SevenNet-l3i5 (machine-learned potential) run on Co3O4Sr [P4/mmm, no. 123] finished: isotropic shear modulus μ (Hill approximation) = 28.13 GPa, Hill-averaged Young's modulus = 76.75 GPa, C11 = 266.3 GPa, C12 = 139.4 GPa, C13 = 27.33 GPa, C33 = 94.50 GPa